Calculated properties

Compound, Space group, Method, Valence-band separation Ev1 − Ev2 [eV]
Bi3O4At, P4/mmm, r2SCAN meta-GGA, 0.52
PbTeO4, C2/c, r2SCAN meta-GGA, 0.29
BiKTe2, R-3m, r2SCAN+rVV10, 0.07
Lu2MoO6, I41/acd, r2SCAN meta-GGA, 0.00
Pb2CaTeO6, P2_1/c, r2SCAN meta-GGA, 0.00
C10H8N2O, P-1, r2SCAN+rVV10, 0.23
SnMgNa2Se4, C2, r2SCAN+rVV10, 0.03
YCsGeBr6, P312, r2SCAN+rVV10, 0.92
Sn2O5S, P-42_1c, r2SCAN meta-GGA, 0.00
C16H16Cl2N4, P-1, r2SCAN+rVV10, 0.00
Zn5TeSe4, R3m, r2SCAN meta-GGA, 0.00
YSb3O9, Cmcm, r2SCAN meta-GGA, 0.00
GaScMgS4, Pnma, r2SCAN meta-GGA, 0.00
Mo2DyCsO8, P2/c, r2SCAN meta-GGA, 0.00
BiPSe4, C2/c, r2SCAN+rVV10, 0.02
Ti6Na2O13, C2/m, r2SCAN meta-GGA, 0.00
Ga3LiCs2F12, R-3m, r2SCAN meta-GGA, 0.00
Cr2Cs3O8H, C2/c, r2SCAN meta-GGA, 0.00
NbLi4CsO5, P-1, r2SCAN meta-GGA, 0.05
C6H15BrN3NaO3, P31c, r2SCAN+rVV10, 0.00
SiO2, I4/mcm, r2SCAN meta-GGA, 0.00
K2Hg2SO3Cl4, P2_1/m, r2SCAN meta-GGA, 0.00
NbGaBa2O6, R-3m, r2SCAN meta-GGA, 0.07
GaAuLa2Se5, Cmc2_1, r2SCAN+rVV10, 0.00
PdFrIO6, P312, r2SCAN meta-GGA, 0.22
ordered KMg0.5Cd0.5As, P-4m2, r2SCAN+rVV10, 0.00
C9H10O4, P-1, r2SCAN+rVV10, 0.02
AlCa2O3Cl, P4/nmm, r2SCAN+rVV10, 0.00
WHfCaO6, P-31c, r2SCAN meta-GGA, 0.00
Sm3RbF10, Fm-3m, r2SCAN meta-GGA, 0.00
Cs3LaAs2O8, P-3m1, r2SCAN meta-GGA, 0.00
Nb3LiO8, Cm, r2SCAN meta-GGA, 0.29